DFT results

Formula; Space group; Theory; Result
lanthanum gadolinium oxide; Pna2_1; HSE06, on the structure from r²SCAN; high-frequency dielectric constant 4.07
CaBiAlTiO6; Pc; r²SCANh; "high-frequency dielectric constant 5.30; min. optical phonon freq. (Γ point) 30 cm^-1; top of the phonon spectrum at Γ with the LO–TO correction applied 782 cm^-1"
Ba8Hf7TiO24; Pm-3m; r2SCAN; "high-frequency dielectric constant 4.50; minimum optical vibrational frequency -31 cm^-1; top of the phonon spectrum at Γ with the LO–TO correction applied 826 cm^-1"
NbVO5; P21/c; r²SCAN+U; "high-frequency dielectric constant 4.82; min. optical phonon freq. (Γ point) 42 cm^-1; top of the phonon spectrum at Γ with the LO–TO correction applied 1044 cm^-1; lowest IR-active phonon frequency 42 cm^-1; birefringence Δn at zero frequency 3.62"
silver niobium oxide; R3c; HSE06; "high-frequency dielectric constant 5.29; min. optical phonon freq. (Γ point) 70 cm^-1; top of the phonon spectrum at Γ with the LO–TO correction applied 919 cm^-1"
Sr(N3)F; P-6m2; PBE0; "high-frequency dielectric constant 2.41; min. optical phonon freq. (Γ point) 91 cm^-1; top of the phonon spectrum at Γ with the LO–TO correction applied 2303 cm^-1"
In5Ta5O4(CN2)F20; Cm; HSE06; "high-frequency dielectric constant 2.64; min. optical phonon freq. (Γ point) 13 cm^-1; top of the phonon spectrum at Γ with the LO–TO correction applied 2276 cm^-1"
Rb2Sn4TeI8; I4/m; HSEsol; "high-frequency dielectric constant 5.51; min. optical phonon freq. (Γ point) 18 cm^-1; top of the phonon spectrum at Γ with the LO–TO correction applied 154 cm^-1"
rhombohedral perovskite lanthanum gallate; -; r²SCANh; "high-frequency dielectric constant 4.38; min. optical phonon freq. (Γ point) 45 cm^-1; top of the phonon spectrum at Γ with the LO–TO correction applied 734 cm^-1"
K2Mg3Te4; P1; r2SCAN; high-frequency dielectric constant 4.58
WO2(SeO3); P21/m; r2SCAN; high-frequency dielectric constant 4.27
Na10Cu5Ti4SnO20; C2/m; HSE06, on the structure from r²SCAN+U; high-frequency dielectric constant 3.94
aluminium titanate; C2/c; r2SCAN; "high-frequency dielectric constant 4.30; min. optical phonon freq. (Γ point) 89 cm^-1; top of the phonon spectrum at Γ with the LO–TO correction applied 918 cm^-1; lowest IR-active phonon frequency 89 cm^-1; birefringence Δn at zero frequency 5.02"
vanadium dioxyfluoride; Cc; r²SCAN+U; "high-frequency dielectric constant 4.87; minimum optical vibrational frequency 86 cm^-1; top of the phonon spectrum at Γ with the LO–TO correction applied 1049 cm^-1; largest principal refractive index 2.49; largest principal component of the Born dynamical charge on vanadium 7.85 e"
MgNb2O4; Pbcn; r2SCAN; "high-frequency dielectric constant 8.18; min. optical phonon freq. (Γ point) 72 cm^-1; top of the phonon spectrum at Γ with the LO–TO correction applied 735 cm^-1"
calcite lutetium borate; -; PBE0; "high-frequency dielectric constant 3.11; min. optical phonon freq. (Γ point) 109 cm^-1; top of the phonon spectrum at Γ with the LO–TO correction applied 1399 cm^-1"